When substitutional K on the Zr site in amorphous ZrB2 (mean over sites) is calculated with PBEsol on r2SCAN geometries (remark: not checked against measurements; a learned potential made the glass; sites were chosen for an easy hop of the host's atom), the binding energy with an adjacent zirconium vacancy, positive when binding is favorable is 0.50 eV.
When an O atom (neighbours Ga at 1.89 Å (which has 4 O), Ga at 1.93 Å (4 O), Zn at 2.04 Å (4 O), Zn at 2.12 Å (4 O); 2.56 Å from the defect) at an O vacancy holding one H (charge +1; as H on metal; the missing O was bonded to 2 Ga and 1 Zn; nearest metals Ga at 1.7 Å, Zn at 2.2 Å, Ga at 2.9 Å, Ga at 3.0 Å and Zn at 3.3 Å) in amorphous In-Ga-Zn oxide (In:Ga:Zn = 1:2:1) is calculated with DFT (r2SCAN) (remark: not checked against measurements; a learned potential made the glass; includes a lasting rearrangement of the glass; without the cell's charged background, about 0.2 eV higher per unit of positive charge; with the core hole its sign may differ), the initial-state ΔBE(O 1s) vs. the O mean in the defect-free film is 1.14 eV and the initial-state chemical shift of the O 1s XPS binding energy from the same atom's defect-free value is 1.25 eV.
We ran rev-vdW-DF2//r2SCAN+rVV10 on the reaction O-Ta(NtBu)(NEt2)2* + H2O → O-Ta(NtBu)(NEt2)(OH)* + HNEt2 (co-reactant's ligand exchange; following O-H* + Ta(NtBu)(NEt2)3 → O-Ta(NtBu)(NEt2)2* + HNEt2; the grafted Ta is bonded to one O and two OH of the surface) on α-Al2O3(0001) hydroxylated to 15.3 bridging OH/nm² (1.37 nm² cell) (remark: not checked against measurements) and found that its net energy change from isolated reactants to isolated products is -0.34 eV, its reaction energy from separated reactants to separated products at the most favorable site found is -0.83 eV and its reaction energy from isolated reactants to adsorbed products (before desorption) is -0.04 eV.
We ran optB88-vdW//rev-vdW-DF2 on the reaction cyclo[CCCHCHCHCH]* → CCHCHCHCHC* on Si/Ti-terminated C54-TiSi2(131) (axes a < b < c) (remark: not checked against measurements) and found that its reaction energy E_rxn, non-interacting separate adsorbates is 0.59 eV.
When the Sn–vacancy pair (Sn_{C}–V_{C}) in cubic C (Fd-3m) (net spin 1 μB at charge -1 and 0 μB at charge -2) is calculated with DFT (r2SCAN) (remark: such values missed their lab check), the emission FWHM at 0 K for electron capture in charge state -1 is 0.12 eV and the emission FWHM at 0 K for hole capture in charge state -2 is 0.10 eV.
When the band of the bend of SiH bonded to Ge and two Si (2 modes per cell) beside the reacting site before the step SiH4(g) → SiH3* + H* (at two bonded surface atoms (bare Ge and bare Ge)) on (110)-oriented silicon with hydrogen surface termination outside the reaction site (1.3 nm² cell) is calculated with r2SCAN+rVV10, the harmonic vibrational frequency of the band's lowest mode is 609 1/cm and the maximum harmonic wavenumber among the band's modes is 639 1/cm.
When H2 adsorbed on a Ru(10-15) slab already carrying 1.8 chd per nm² (1.69 nm² cell, chd: 1,3-cyclohexadiene) is calculated with rev-vdW-DF2 (remark: an adsorbed state may be short-lived; it may split as it lands), the Bader net charge Q_ads is -0.12 e, the adsorption-induced work function change is -0.03 eV and the highest harmonic vibrational frequency of the adsorbate is 2096 1/cm.
When an Al atom occupying a Hf lattice site paired with a Sn atom occupying a Hf lattice site (Al_{Hf}–Sn_{Hf}) in monoclinic HfO2 (P21/c) (charge 0, spin 1/2, about C1 symmetry, nucleus: O with 3 Hf at 2.03 to 2.16 Å, 2.92 Å from the atom with the most spin) is calculated with r2SCAN on HSE06 geometries (remark: a lower, rearranged state exists), the nuclear quadrupole coupling constant of ¹⁷O is -1.06 MHz and the Voronoi spin population of the atom is 0.035 electrons.
When an ordered monolayer of the carboxylic acid C12H24O2 (R-COOH → RCOO* + ½ H2, R = undecyl) on bare Ni(111) substrate (4.81 molecules per nm², 1 per cell) is calculated with optB88-vdW on rev-vdW-DF2 geometries (remark: not checked against measurements; uncertain by about 0.2 μB), the Δμ_spin of the ferromagnetic slab (coated − uncoated) is 0.2 μB per molecule.
When the Si–O bond-breaking step in the wet etching of SiO2 (modeled by the Si(OSiH3)(OH)2-OH cluster) by aqueous HF with H3PO4 (3 further explicit waters, etchant at 1 mol/L, its parts already together, associative path) is calculated with PBE0-D3(BJ)/SMD//B3LYP-D4 (remark: this method missed its lab check), the Gibbs free energy of the product complex relative to the separated reactants at 25 °C is 0.2 kJ/mol.
We ran HISS on an N(Si)2 dangling-bond defect near the Si(001)/Si3N4 interface (3.0 Å into the amorphous Si3N4 from interface 1, total charge 0, reaction: N-H + H′2 → N-H′ + HH′) (remark: one path at one site in one model; not checked against measurements) and found that its forward energy barrier is 2.20 eV.
When the nearest metal to an H on metal at an O vacancy holding one H (charge -1; with two electrons trapped on metals) in amorphous In-Zn mixed oxide with a molar In-to-Zn ratio of 5:1 is calculated with LAK on r2SCAN geometries (remark: such values missed their lab check, which had only other elements; a learned potential made the glass; most sites may ionize in a larger cell; some sites aren't minima in HSE06; most sites are probably less stable than at charge +1), the absolute value of C_Q(¹¹⁵In), averaged over 11 In-occupied sites is 294 MHz, the ¹¹⁵In nuclear quadrupole coupling constant C_Q (absolute value, minimum over 11 indium sites) is 152 MHz, the highest absolute value of C_Q(¹¹⁵In) across 11 sites occupied by indium is 425 MHz, the 1σ dispersion in the magnitude of C_Q (e²qQ/h) for ¹¹⁵In over 11 indium sites is 101 MHz, the ¹¹⁵In NQCC magnitude abs(C_Q), averaged over the 7 sites where it is bonded to 4 O and 1 H is 322 MHz and the ¹¹⁵In NQCC magnitude abs(C_Q), averaged over the 3 sites where it is bonded to 5 O and 1 H is 186 MHz.
We ran DFT (r2SCAN) on crystalline InAlP2 (P-4m2) with 3.4×10²⁰ cm⁻³ of Zn impurities at 3.12% Al-site occupancy (ordered alloy, periodic array of neutral dopants, at the undoped r2SCAN lattice, no spin-orbit coupling) (remark: not checked against measurements) and found that its Ω_cell × rms hole–dopant matrix element Mkk′ for k and k′ 0.48 Å⁻¹ apart at 0.17 eV from the band edge is 140 eV Å³.
We ran ωB97M-V//r2SCAN+rVV10 on the etch step (*Ge)2(*GeH)Ge(SH) + H2O(g) → (*Ge)2Ge(OH)(SH) + *GeH2 (H2O breaking the Ge-Ge dimer bond) on Ge(100)-(2×1), with one SH and one H on each dimer, and every SH on the same side of the row (at a site where one Ge atom starts bonded to S at 2.26, Ge at 2.45, Ge at 2.46, Ge at 2.50 Å, 1.28 nm² cell) (remark: r2SCAN+rVV10 missed its lab check on barriers) and found that its intrinsic activation energy (relative to the adsorbed reactant) is 1.39 eV, its ETS − E_separated reactants is 1.02 eV and its energy barrier for the back reaction is 1.18 eV.
We ran DFT (r2SCAN) on Si grain-boundary diffusion in fcc Al along the Σ5 (210)[001] symmetric tilt boundary (remark: this method missed its lab check) and found that its segregation energy relative to the most stable site in bulk Al (negative = favourable) is -0.34 eV.
We ran r2SCAN+rVV10 on Co at the coincidence interface of Mo(110) with two sheets of graphene (one solute atom per 1.12 nm², matched at 16:22 surface cells, rotated by 6.2°, graphene strained by -0.1% and -2.6%) (remark: the same calculation in r2SCAN missed its lab check; an idealized interface, with no sites tried inside the graphene) and found that its Rice-Wang ΔW_sep per solute, solute retained on the cleaved Mo surface (< 0 embrittling) is 0.08 eV and its areal change in interface separation energy caused by the solute, solute left on the Mo surface is 0.01 J/m^2.
When the band of the Hf-O stretch of O bonded to Hf and two Zn (mixed with the symmetric Zn-O stretch of O bonded to Hf and two Zn; one mode per cell) at the reacting site before the step O-HfCl3* + H2O → O-HfCl2(OH)* + HCl (earlier: HfCl4 binds at O-H and loses Cl as HCl) on amorphous InGaZnO4 with 6.9 OH per nm² (1.2 nm² cell) is calculated with DFT-PBEsol (remark: such values missed their lab check in r2SCAN+rVV10; one small patch, and a learned potential made the glass; other bonds also changed, which the equation doesn't show), the harmonic frequency is 689 1/cm.
We ran DFT (r2SCAN) on a P atom occupying a Si lattice site paired with an interstitial F atom (P_{Si}–F_{i}) in 4H-SiC (4H polytype, charge 0, Cs symmetry, atom: the defect's P, with 4 C as neighbours) (remark: further local modes may be missing) and found that its largest principal self-force constant with all other atoms frozen is 30.3 eV/Å², its intermediate principal value of the onsite force-constant tensor Φii (all other atoms clamped) is 29.9 eV/Å² and its lowest eigenvalue of the single-atom Hessian (all other atoms frozen) is 26.9 eV/Å².
We ran HSE06 on r2SCAN geometries on an O atom (bonded to 1 Ga and 3 Zn; 3.96 Å from the defect) at interstitial H (charge -1; as H on metal; nearest metals Zn at 1.6 Å, Zn at 1.9 Å, Ga at 2.5 Å, Zn at 2.6 Å and Ga at 3.0 Å) in In-Ga-Zn oxide (amorphous, 1:1:2 metal atomic ratio) (remark: such values missed their lab check; a learned potential made the glass; usually not the lowest form at this charge) and found that its ¹⁷O quadrupolar coupling constant C_Q is 2.21 MHz.
When an In atom (with a share of the trapped electrons; neighbours O at 2.18, 2.19, 2.23 and 2.56 Å; nearest metal In at 2.95 Å; 1.73 Å from the defect) at an O vacancy with one H 3.5 Å away (charge -1; as H on metal; the missing O was bonded to 2 In and 1 Ga; the metals nearest to the vacant site are In at 1.7 Å, In at 1.8 Å, In at 2.1 Å, In at 3.0 Å and In at 3.6 Å) in In-Ga-Zn oxide (amorphous, 4:1:1 metal atomic ratio) is calculated with LAK on r2SCAN geometries (remark: such values missed their lab check, which had only other elements; a learned potential made the glass; it may ionize in a larger cell; metals trap two of the electrons, and in HSE06 such forms are almost never as stable as charge +1), the ¹¹⁵In C_Q is 198 MHz and the η (EFG) is 0.67.
When ZrI4/SiH3CH3 thermal ALD of ZrSi2 on the Si-terminated ZrSi2(021) surface (axes c < a < b) (doses: 10 Pa for 2 s then 100 Pa for 10 s, with 5 s purges) is calculated with a mean-field microkinetic model on optB88-vdW//rev-vdW-DF2 (worse than guessing on published processes) (remark: this model missed its lab check; saturation is unsure, as dense layers rebuild the surface; no growth of ZrSi2, with solid C favoured; that may be false, as this functional puts deposition too far uphill), the net number of Si atoms deposited per unit area per cycle at 200 °C is 0.00 atoms/nm², the net number of Zr atoms deposited per unit area per cycle at 200 °C is 0.00 atoms/nm², the net number of Si atoms deposited per unit area per cycle at 400 °C is 0.00 atoms/nm² and the net number of Zr atoms deposited per unit area per cycle at 400 °C is 0.00 atoms/nm².
When a Ga atom (bonded to 4 O at 1.83 to 1.86 Å) in amorphous In-Ga mixed oxide with a molar In-to-Ga ratio of 1:5 (defect-free, quenched sample 4) is calculated with r2SCAN with semicore states (remark: such values missed their lab check; a learned potential made the glass; the sign means little, as η is near 1), the C_Q (e²qQ/h) of ⁷¹Ga is 15.8 MHz.
We ran ωB97X-D3(BJ) on the gas-phase abstraction Ta(CH3)3Cl2 + CH3 → Ta(CH3)3Cl + CH3Cl and found that its ΔS‡ (298 K, 1 bar, doublet path, vs. separated reactants) is -122.3 J/(mol K) and its vibrational zero-point component of Δ‡H on the doublet PES referenced to the separated reactants is 12.5 kJ/mol.
When one additional O atom incorporated in an amorphous ZrB2 matrix (in one cell, at the most stable site, with nearby atoms Zr 2.10, Zr 2.12, Zr 2.14, Zr 2.19 Å away) is calculated with DFT (r2SCAN) (remark: a learned potential made the glass), the net Bader charge of the oxygen atom is -1.37 e, the approximate volume change per added O atom is 8.6 Å^3 and the largest displacement of any host atom (here B) is 0.51 Å.